Computed values

O vacancy near the amorphous HfO2/amorphous In2O3 interface, at a depth of 1.0 Å in amorphous HfO2 from interface 1, with 3 Hf and 1 In nearest neighbors by HISS (remark: one site in one model; not converged with the cell's size; a lower structure may be missing; the same calculation in HSE06 missed its lab check) => U_eff (q = +1) -0.15 eV
H_i close to the Si(001)–Si2N2O boundary, d = 0.5 Å into Si from interface 1, 1-fold Si coordination for q = +1, 1-fold for q = -1 by TASK (remark: one site in one model; includes a wider rearrangement of the stack; not converged with the cell's size; the same calculation in HSE06 missed its lab check) => U_eff (q = 0) -0.56 eV
extra hydrogen atom in an interstitial position near the boundary between HfO2/SiO2 and the (001) face of Si0.75Ge0.25 strained to match silicon, 1.4 Å into the amorphous SiO2 from interface 4, the lower (001) face of Si0.75Ge0.25 against SiO2, bonded to 1 Si at charge +1, bonded to 1 Si at charge -1 by HSE06 hybrid DFT (remark: one site in one model; its rebonding leaves an atom further out short of a bond; this method missed its lab check) => U_eff (q = 0) 0.52 eV
an S vacancy near the interface of amorphous HfO2 on monolayer MoS2, 1.5 Å into the monolayer MoS2 from interface 1, at a site bonded to 3 Mo by TASK (remark: one site in one model; a nearby site is lower; a lower state of another sort isn't counted; a broken-symmetry spin state; the same calculation in HSE06 missed its lab check) => U_eff (q = 0) 1.27 eV, U_eff (q = -1) 0.55 eV
In replacing Hf near the interface of an amorphous HfO2 layer on amorphous InGaZn4O7, site in the amorphous HfO2 film, 2.0 Å off interface 2, CN = 8 (O) by HISS (remark: one site in one model; includes a wider rearrangement of the stack; involves a charge at which the stack's own anions bond to each other; not converged with the cell's size; the same calculation in HSE06 missed its lab check) => U_eff (q = 0) 0.61 eV
oxygen vacancy near the HfO2/GaAs(110) interface, 0.8 Å into the amorphous HfO2 from interface 1, the upper (110) face of GaAs against HfO2, at a site bonded to 1 Ga + 2 Hf by r2SCAN meta-GGA (remark: one site in one model; a lower structure may be missing; the same calculation in HSE06 missed its lab check) => U_eff (q = +1) -0.07 eV
an Al vacancy near the interface of Si3N4 on the polar faces of Al0.25Ga0.75N, 3.9 Å into the Al0.25Ga0.75N from interface 2, the N face, (000-1), of Al0.25Ga0.75N against Si3N4, at a site bonded to 4 N by r2SCAN meta-GGA (remark: one site in one model; the defect moves or rebonds away from this site; the same calculation in HSE06 missed its lab check) => U_eff (q = +2) -0.65 eV, U_eff (q = +1) 0.71 eV
extra H atom at an interstitial site near the amorphous La2O3/amorphous HfO2 interface, 5.3 Å from interface 2 in a-La2O3, coordinated by 1 La and 1 O in the +1 charge state and by 3 La in the -1 charge state by HISS (remark: one site in one model; includes a wider rearrangement of the stack; the H stays a proton, with its electrons on the stack's own atoms; the same calculation in HSE06 missed its lab check) => U_eff (q = 0) -2.05 eV
H_i close to the Si(001)–SiO2 boundary, 0.5 Å into Si, measured from interface 1, 1 O bonds (q = +1), 1 Si bonds (q = -1) by TASK (remark: one site in one model; its depth differs with its charge; the same calculation in HSE06 missed its lab check) => U_eff (q = 0) 0.37 eV
near-interface Si vacancy in Si3N4/Si(001), 5.4 Å into the Si from interface 1, at a site bonded to 4 Si by r2SCAN meta-GGA (remark: one site in one model; the same calculation in HSE06 missed its lab check) => U_eff (q = +1) 0.09 eV, U_eff (q = 0) 0.90 eV, U_eff (q = -1) 0.21 eV
O_i in a-In-Ga-O (In:Ga = 1:5), site where the 0 charge state forms a peroxide anion, each O coordinated to two Ga, at 2.00 and 2.09 Å for one O and 1.87 and 1.99 Å for the other by HSE06 hybrid DFT (remark: a learned potential made the glass; not checked against measurements, and a related check on crystals missed; a single hole may be bound too weakly; one site in one model; includes a lasting rearrangement of the glass) => effective correlation energy U -1.16 eV
P on In's site near the interface of pseudomorphic In0.5Ga0.5As on InP(001), 1.0 Å into the InP from interface 1, at a site bonded to 2 As + 2 P by TASK (remark: one site in one model; the same calculation in HSE06 missed its lab check) => U_eff (q = +1) 0.17 eV, U_eff (q = 0) 0.47 eV
aluminum vacancy near the Al2O3/Al0.25Ga0.75N(0001) interface, 0.8-Å depth in Al0.25Ga0.75N relative to interface 1, (0001) (Ga-polar) Al0.25Ga0.75N face adjoining Al2O3, bonded to 3 N plus 1 O atoms by HISS (remark: one site in one model; a broken-symmetry spin state; the same calculation in HSE06 missed its lab check) => U_eff (q = -1) 0.71 eV
O-site N dopant in amorphous InGaZnO (In/Ga/Zn = 2/2/1), 3-site mean, nearest neighbours of the replaced O: 1 In, 2 Ga by HSE06 hybrid DFT (remark: a learned potential made the glass; not checked against measurements, and a related check on crystals missed; a single hole may be bound too weakly) => effective correlation energy U 0.29 eV
nitrogen vacancy near the Si3N4/GaN(1-100) interface, site in the amorphous Si3N4 film, 4.1 Å off interface 2, CN = 3 (Si) by r2SCAN meta-GGA (remark: one site in one model; the same calculation in HSE06 missed its lab check) => U_eff (q = 0) -0.03 eV
S on Si's site near the interface of pseudomorphic Si0.75Ge0.25 on Si(001), d = 2.1 Å from interface 1 into Si0.75Ge0.25, NN: 4 Si by HISS (remark: one site in one model; the same calculation in HSE06 missed its lab check) => U_eff (q = +1) 0.68 eV
As on Ga's site near the interface of Al2O3 on In0.5Ga0.5As(110), 9.1 Å into the In0.5Ga0.5As from interface 2, the lower (110) face of In0.5Ga0.5As against Al2O3, at a site bonded to 4 As by TASK (remark: one site in one model; the same calculation in HSE06 missed its lab check) => U_eff (q = +1) 0.42 eV
near-interface V_Si at the polar faces of 4H-SiC under nitrided SiO2, 3.8 Å into the 4H-SiC from interface 2, the C face, (000-1), of 4H-SiC against nitrided SiO2, at a site bonded to 4 C by TASK (remark: one site in one model; the defect moves or rebonds away from this site; its rebonding leaves an atom further out short of a bond; the same calculation in HSE06 missed its lab check) => U_eff (q = +1) 1.00 eV, U_eff (q = 0) -1.10 eV
substitutional C on the Si site near the Al2O3/4H-SiC(0001) interface, 0.6 Å deep in 4H-SiC from interface 2, Al2O3 on the (000-1) C face, 4-fold C-coordinated site by HSE06 hybrid DFT (remark: one site in one model; includes a wider rearrangement of the stack; not converged with the cell's size; this method missed its lab check) => U_eff (q = -1) 1.23 eV
interstitial H near the interface of SiO2 on relaxed Si0.25Ge0.75(001), 0.6 Å into the Si0.25Ge0.75 from interface 2, bonded to 2 Si at charge +1, bonded to 1 Si at charge -1 by HSE06 hybrid DFT (remark: one site in one model; its rebonding leaves an atom further out short of a bond; this method missed its lab check) => U_eff (q = 0) -0.59 eV
interstitial O in amorphous In-Ga-Zn oxide (In:Ga:Zn = 2:1:1), at a site where it rests at charge 0 as a peroxide ion, with O bonded to In at 2.25 Å, In at 2.34 Å, and O bonded to In at 2.23 Å, In at 2.29 Å, In at 2.30 Å by DD-PBE0 (remark: a learned potential made the glass; not checked against measurements, and a related check on crystals missed; a single hole may be bound too weakly; one site in one model; includes a lasting rearrangement of the glass) => effective correlation energy U -1.07 eV
interstitial O near the interface of amorphous Al2O3 on amorphous InGaZn4O7, 4.4 Å into the amorphous Al2O3 from interface 1, bonded to 3 Al at charge +2, bonded to 4 Al at charge -2 by TASK (remark: one site in one model; includes a wider rearrangement of the stack; the defect moves or rebonds away from this site; not converged with the cell's size; its depth differs with its charge; the same calculation in HSE06 missed its lab check) => U_eff (q = +1) 0.58 eV
V_Ga near the SiO2/GaN(1-100) interface, z = 0.6 Å into GaN, with z = 0 at interface 2, site surrounded by 3 N and 1 O nearest neighbours by r2SCAN meta-GGA (remark: one site in one model; a nearby site is lower; a lower state of another sort isn't counted; includes a wider rearrangement of the stack; not converged with the cell's size; the same calculation in HSE06 missed its lab check) => U_eff (q = -1) -0.60 eV, U_eff (q = -2) 0.04 eV
O vacancy near the interface between amorphous Al2O3 and monolayer WSe2, Al2O3 on top, site in the amorphous Al2O3 film, 2.5 Å off interface 2, CN = 3 (Al) by HSE06+D3(BJ) (remark: one site in one model; not converged with the cell's size; a lower structure may be missing; this method missed its lab check) => U_eff (q = +1) -1.08 eV